Computed values

When a free-standing (011) film of 3 cation layers cut from monoclinic (P21/c) ZrO2 (bare) is calculated with r²SCAN+rVV10 (remark: not checked against measurements; the k-mesh can miss a band edge), the ionisation energy on the higher-vacuum-level side is 7.10 eV, the IP (surface with the lower vacuum level) is 6.46 eV, the electron affinity χ on the side with the higher vacuum level is 3.25 eV, the electron affinity Eea of the termination with the lower vacuum energy is 2.60 eV and the computed band-gap energy (counting any surface states) is 3.86 eV. When Y-doped polar orthorhombic ZrO2 (Pca2₁) with Y on 12.5% of cation sites, compensating vacancies on 3.12% of O sites, and the dopants filling adjacent cation planes normal to b in turn (stress-free Zr28Y4O62 cell, monodomain, 1 = long axis, 3 = polarization direction with fluorite as the nonpolar reference) is calculated with HSE06 (remark: not checked against measurements; the polar phase is strongly distorted), the piezoelectric coefficient e31 is -0.79 C/m2, the piezoelectric coefficient e32 is -1.05 C/m2, the piezoelectric coefficient e15 is -0.02 C/m2 and the piezoelectric coefficient e24 is 0.73 C/m2. We ran r²SCAN ΔSCF on r²SCAN+rVV10 geometries on an N atom (bonded to 2 C and Zr, and to Ru of the surface) of intact adsorbed ZrCp(NMe2)3 on (0001) face of ruthenium with 25% of its hcp hollows filled by oxygen in a 2×2 superstructure (0.99 nm⁻² coverage) (remark: its lab check passed, but had no case like this) and found that its Fermi-referenced N 1s XPS binding energy calibrated to a single measured peak is 397.95 eV. We ran r2SCAN on an H atom (of a hydroxyl; nearest O at 0.976 and 2.00 Å; its O has In at 2.07 Å (which has 5 O), In at 2.14 Å (6 O)) at interstitial H (charge +1; as a hydroxyl; nearest metals In at 2.6 Å, Ga at 2.6 Å, In at 2.8 Å, In at 3.1 Å and In at 3.1 Å) in amorphous InGaZnO_x (In/Ga/Zn molar ratio 3/2/1) (remark: such values missed their lab check, which had only other elements; a learned potential made the glass; includes a lasting rearrangement of the glass) and found that its ²H quadrupolar coupling constant (C_Q) is 0.258 MHz and its EFG tensor asymmetry is 0.04. We ran r2SCAN on an Al-on-Os antisite defect in Os2Al3 [#139] and found that its point-defect relaxation volume from a 245-site supercell calculation is 3.8 Å3, its separation between the defect atom and its nearest Al neighbour is 2.68 angstrom, its displacement of the Al defect atom from its site center is 0.15 angstrom and its Bader net charge of the aluminum atom forming the defect is 0.83 e. When [YF3(H2O)4] dissolved in water (capped octahedral, singlet) is calculated with B3LYP-D4/C-PCM with no outer waters, the O-H bond distance (most positive H) is 0.970 angstrom, the ZPVE is 260.1 kJ/mol and the CN(Y) is 7. When the reaction O-H* + MoO2Cl2 → O-MoO2Cl* + HCl at a full inhibitor layer of butanethiol (bound by BuSH + OH* → C4H9S* + H2O; 3.3 per nm²) on amorphous HfO2 with 6.7 OH per nm² (1.19 nm² cell) is calculated with r²SCAN+rVV10 (remark: one patch of a glass that a learned potential made), the interatomic distance between the reacting hydrogen and chlorine atoms at the transition state is 1.42 angstrom, the interatomic distance between the reacting molybdenum and oxygen atoms at the transition state is 2.15 angstrom, the interatomic distance between the reacting oxygen and hydrogen atoms at the transition state is 1.44 angstrom and the interatomic distance between the reacting molybdenum and chlorine atoms at the transition state is 2.86 angstrom. We ran LAK ΔSCF on r²SCAN geometries on an In atom (with a share of the trapped electrons; neighbours O at 2.11, 2.21, 2.31 and 2.52 Å; nearest metal Ga at 2.56 Å; 3.98 Å from the defect) at interstitial H (charge -1; as a hydroxyl; nearest metals Ga at 2.5 Å, In at 2.7 Å, Ga at 2.8 Å, In at 3.0 Å and Zn at 3.1 Å) in amorphous In-Ga-Zn oxide (In:Ga:Zn = 1:1:2) (remark: not checked against measurements; a learned potential made the glass; the structure isn't a minimum in HSE06; metals trap two of the electrons, and in HSE06 such forms are almost never as stable as charge +1; includes a lasting rearrangement of the glass; without the cell's charged background, about 0.2 eV higher per unit of positive charge) and found that its In 3d core-level binding energy shift relative to the In average in the defect-free film is 0.02 eV.